## SrAu2O2 (I41/amd)
DFT-HSE06 results
formation energy per atom: -1.08 eV/atom